1. NbF5⁺ + NbF5⁻ pair formation from an isolated [NbF5]2 molecule under electron impact: ωB97M-V//ωB97X-D3(BJ) (remark: not checked against measurements) thermochemical onset at 0 K 12.27 eV
2. gas-phase dissociative ionization e⁻ + MoO(Me-amd)2 → Mo(Me-amd)2⁺ + O + 2 e⁻, Me-amd: N,N'-dimethylacetamidinato: PBE0-D3(BJ)//ωB97X-D3(BJ) (remark: not checked against measurements) thermochemical onset at 0 K 12.12 eV
3. gas-phase ion-pair formation e⁻ + CoCp(C2H4) → CoCp⁻ + C2H4⁺ + e⁻: r²SCAN-D4//ωB97X-D3(BJ) (remark: not checked against measurements; a structure keeps a stray imaginary mode) thermochemical onset at 0 K 11.38 eV
4. gas-phase dissociative electron attachment e⁻ + SiMe3Et → SiMe3 + C2H5⁻: PBE0-D3(BJ)//ωB97X-D3(BJ) (remark: not checked against measurements) thermochemical onset at 0 K 3.96 eV
5. gas-phase dissociative electron attachment e⁻ + GaMe2(CH2tBu) → GaMe2⁻ + CH2tBu: B2GP-PLYP-D3(BJ)//ωB97X-D3(BJ) (remark: not checked against measurements) thermochemical onset at 0 K 2.17 eV
6. TiHF2 + H⁺ + 2e⁻ channel in the electron ionization of gas-phase TiH2F2: CCSD(T)//ωB97X-D3(BJ) (remark: not checked against measurements) thermochemical onset at 0 K 16.04 eV
7. dipolar dissociation (DD) channel e⁻ + HfCl3Br → Cl⁻ + [HfCl2Br]⁺ + e⁻ (gas phase): r²SCAN-D4//ωB97X-D3(BJ) (remark: not checked against measurements) thermochemical onset at 0 K 9.38 eV
8. the gas-phase dissociative electron attachment e⁻ + RuCpEt(CO) → RuEt(CO) + Cp⁻: B2GP-PLYP-D3(BJ)//ωB97X-D3(BJ) (remark: not checked against measurements) thermochemical onset at 0 K 2.58 eV
9. the gas-phase ion-pair formation e⁻ + GeCl2(OMe) → GeCl2⁻ + OCH3⁺ (rearranged) + e⁻: CCSD(T)//ωB97X-D3(BJ) (remark: not checked against measurements) thermochemical onset at 0 K 7.46 eV
10. gas-phase ion-pair formation e⁻ + MoCp(CO)2(NO) → Mo(CO)2(NO)⁺ + Cp⁻ + e⁻: PBE0-D3(BJ)//ωB97X-D3(BJ) (remark: not checked against measurements) thermochemical onset at 0 K 10.00 eV
11. process SbI(g) + e⁻ → Sb⁺(g) + I(g) + 2e⁻: r²SCAN-D4//ωB97X-D3(BJ) (remark: not checked against measurements; an atom's spin-orbit lowering may be too small) thermochemical onset at 0 K 11.06 eV
12. gas-phase dissociative ionization e⁻ + CH2=C=O → CO + CH2⁺ + 2 e⁻, parent molecule: ketene: CCSD(T)//ωB97X-D3(BJ) thermochemical onset at 0 K 13.60 eV
13. gas-phase dissociative ionization e⁻ + BEt2 → BEt + C2H5⁺ + 2 e⁻: ωB97M-V//ωB97X-D3(BJ) (remark: not checked against measurements) thermochemical onset at 0 K 11.00 eV
14. gas-phase ion-pair formation e⁻ + GeCl3(OtBu) → GeCl3⁻ + OtBu⁺ (rearranged) + e⁻: B2GP-PLYP-D3(BJ)//ωB97X-D3(BJ) (remark: not checked against measurements) thermochemical onset at 0 K 5.83 eV
15. dipolar dissociation (DD) channel e⁻ + TaClBr → Cl⁻ + [TaBr]⁺ + e⁻ (gas phase): B2GP-PLYP-D3(BJ)//ωB97X-D3(BJ) (remark: not checked against measurements; a ground state's spin is unsure) thermochemical onset at 0 K 8.98 eV
16. the gas-phase ion-pair formation e⁻ + MoOCl(NEt2) → MoCl(NEt2)⁺ (rearranged) + O⁻ + e⁻: PBE0-D3(BJ)//ωB97X-D3(BJ) (remark: not checked against measurements; a ground state's spin is unsure) thermochemical onset at 0 K 11.50 eV